DFT results

Hf$_{2}$Ta$_{3}$Nb$_{2}$C$_{7}$ (hafnium tantalum niobium carbide) (I4mm, no. 107), boron-on-carbon substitution (B$_\text{C}$) (site 6 of 7), with 7.14% boron / r2SCAN+SOC / density of states within about 0.4 eV of the Fermi level 0.282 states/eV per atom
LiSrZnF$_{6}$ (lithium strontium zinc fluoride) (P312, no. 149), (11-20) facet, d$_{slab}$ = 5.1 Å / HSE / calculated band gap 0.00 eV
CdCo2F6 (P-31m), (10-10) surface, 13.4 Å film / HSE / mean distance to the nearest neighbour 2.018 Å / distance between the film's outermost nuclei 12.51 Å / shortest distance between two atoms 1.895 Å
Sr$_{8}$SiGe$_{3}$O$_{16}$ (P1, no. 1) / AM05 (remark: doubtful: it includes the strain energy of another functional's geometry) / formation energy -2.76 eV per atom
Ce2O2S (P-3m1) / r²SCAN / magnetic moment 0.40 μB per atom
ZnGa$_{2}$O$_{4}$ (zinc gallium oxide) (I4$_{1}$/amd, no. 141), palladium-on-gallium substitution (Pd$_\text{Ga}$), 1 out of 8 / vdW-DF2 / net spin moment of the cell 0.964 μB / largest spin moment on one atom 0.548 μB
MnAlSi (manganese aluminum silicide) (I4mm, no. 107), (110) facet, d$_{slab}$ = 4.2 Å / rVV10 / largest spin moment on one atom 1.954 μB
LaCrP$_{2}$O$_{8}$ (P-3, no. 147), neutral chromium antisite on the phosphorus site (Cr$_\text{P}$), 36 atoms per supercell, pure elements as reference / optB88-vdW (remark: doubtful: it includes the strain energy of another functional's geometry) / formation energy 1.33 eV
Na3Pt10Si5 (R32), Ag substituting for Pt (site 1 of 3), 1 in 20 / r²SCAN / lattice constant a 10.26 Å / lattice constant c 10.15 Å / mean distance from the doped site to its 3 nearest neighbours 2.693 Å / change in volume per atom 1.146 %
Ir$_{3}$Si (iridium silicide) (I4/mcm, no. 140), (101) facet, d$_{slab}$ = 8.7 Å / mBEEF / density of states within about 0.2 eV of the Fermi level 0.757 states/eV per atom
K$_{2}$LaReN$_{4}$ (potassium lanthanum rhenium nitride) (I-4, no. 82) / r²SCAN / lattice constant a 6.190 Å / lattice constant c 8.394 Å / density 4.744 g/cm³ / mean distance to the nearest neighbour 2.154 Å / shortest distance between two atoms 1.818 Å
LaYS$_{2}$ (lanthanum yttrium sulfide) (R-3m, no. 166), neutral sulfur vacancy (V$_\text{S}$), 28 atoms per supercell, pure elements as reference / optB88-vdW (remark: doubtful: it includes the strain energy of another functional's geometry) / formation energy 5.01 eV